* BaNiSb(001) surface [No. 198], 13.6 Å film: r2SCAN electronic DOS in a window of about ±0.2 eV centered on the Fermi energy 0.589 states/eV per atom
* Sr2MnNi3Ge4 [No. 21], Ag-on-Ni substitution (5-fold site), 1 in 9: optPBE-vdW (remark: doubtful: it includes the strain energy of another functional's geometry) substitution energy 0.69 eV
* Al3PAs2(110) surface [No. 36], 11.9 Å film: HSE12 calculated minimum vertical band gap 2.661 eV
* BaAu2SnS4 [No. 23]: HSE06 a-axis lattice constant 6.548 angstrom, lattice parameter b 8.113 angstrom, c-axis length 8.202 angstrom, density ρ 5.932 g/cm^3, mean nearest-neighbor separation 2.454 angstrom, average bond length from S to its 2 closest atoms 2.372 angstrom; vs experimental value: BaAu2SnS4 (C2221): density 6.418 g/cm³ (X-ray density)
* Pt4NiPd3Au4Ga4 [No. 107]: PET-OMat-S (machine-learned potential) isotropic aggregate V_S 1.626 km s⁻¹, Debye temperature derived from elastic moduli 219.3 K
* InGeTe [No. 166], two-dimensional crystal, 2 layers: optB86b-vdW calculated band gap 0.00 eV
* two-layer pseudowollastonite (CaSiO3) [C2/c], Na substituting for Ca (site 1 of 2), 1 in 6: r2SCAN a-axis lattice constant 11.86 angstrom, lattice parameter b 6.867 angstrom, c-axis length 10.51 angstrom, average nearest-neighbor distance at the 8-coordinate dopant site 2.621 angstrom, change in average atomic volume 0.777 %
* Mo2S3Se [No. 160], As-on-Se substitution (site 1 of 2), 1 in 6: rVV10 (remark: doubtful: it relaxed to a cell whose proportions differ from the given one's by over 8%) substitution energy 1.34 eV
* CoCu3(010) surface [No. 12], 7.4 Å film: WC electronic DOS in a window of about ±0.2 eV centered on the Fermi energy 0.925 states/eV per atom, spin polarization ratio near the Fermi energy -61.27 %, maximum atom-resolved spin moment 1.815 Bohr magnetons
* ScTiN [Pnma], (100) surface, 5.3 Å film: r2SCAN+D3(BJ) calculated band gap 0.00 eV
* Hf3Pd3Zn2 [No. 193]: r2SCAN+rVV10 (remark: doubtful: the average over energy may be far from the value at the Fermi level itself, and can even change the other way) electronic DOS in a window of about ±0.4 eV centered on the Fermi energy 0.593 states/eV per atom
* thortveitite-type In2Ge2O7, Pt-on-In substitution, 1 in 6: r2SCAN total magnetic moment per cell 1 Bohr magnetons, maximum atom-resolved spin moment 0.562 Bohr magnetons
* Mn2Fe2Pt4Ni5 [No. 8]: r2SCAN density ρ 12.80 g/cm^3, mean nearest-neighbor separation 2.496 angstrom, a-axis lattice constant 13.42 angstrom, lattice parameter b 3.730 angstrom, c-axis length 9.485 angstrom, conventional unit cell angle β 134.9 degrees
* LiSeAsS(010) surface [No. 8], 10.6 Å film: PBEsol CBM depth below vacuum 4.25 eV
* Sc5Ru4In(110) surface [No. 123], 9.1 Å film: PBEsol workfunction 4.07 eV
* MnRhAsO [No. 129], Cl-on-O substitution, 1 in 8: r2SCAN average nearest-neighbor distance at the 4-coordinate dopant site 2.618 angstrom, change in average atomic volume 4.962 %
* Ga2SeS [No. 164], two-dimensional crystal, 3 layers: rVV10 (remark: doubtful) ionization potential (IP) 5.54 eV
* NbFe8Al3 [No. 156], Cd-on-Al substitution (next to 3 Al, 12 Fe and 1 Nb), 1 in 9: r2SCAN electronic DOS in a window of about ±0.4 eV centered on the Fermi energy 0.643 states/eV per atom, spin polarization ratio near the Fermi energy -16.03 %, total magnetic moment per cell 51.25 Bohr magnetons, maximum atom-resolved spin moment 2.510 Bohr magnetons
* pyrite-type PtP2, neutral P vacancy, 24-atom cell, P-rich: LDA (remark: doubtful: it includes the strain energy of another functional's geometry) ΔE_f 4.12 eV
* LuPd2Si2 [No. 139], Au-on-Pd substitution, 1 in 10: HISS electronic DOS in a window of about ±0.4 eV centered on the Fermi energy 0.328 states/eV per atom
* Cd3ZnSe2Te2 [No. 6], In-on-Cd substitution (site 2 of 3), 1 in 12: r2SCAN+SOC (remark: doubtful: it includes the strain energy of another functional's geometry) substitution energy 1.02 eV
* In4GeS3(100) surface [No. 139], 13.9 Å film: HSE06 electronic DOS in a window of about ±0.2 eV centered on the Fermi energy 0.216 states/eV per atom
* BaLa4FeCu4O13 [No. 83]: r2SCAN+rVV10 electronic DOS in a window of about ±0.4 eV centered on the Fermi energy 0.155 states/eV per atom, spin polarization ratio near the Fermi energy -3.98 %, maximum atom-resolved spin moment 3.804 Bohr magnetons
* HgZnSeTe [No. 156]: HSE06 calculated minimum vertical band gap 0.172 eV